First-principles data

Calculations on a (101) superlattice of rutile TiO2 and GeO2 (1 and 1 cation planes in turn, stress-free) with r2SCAN+rVV10 (remark: not checked against measurements) yield an energy with respect to 0.5 rutile TiO₂ + 0.5 rutile GeO₂ of 115.2 meV per formula unit.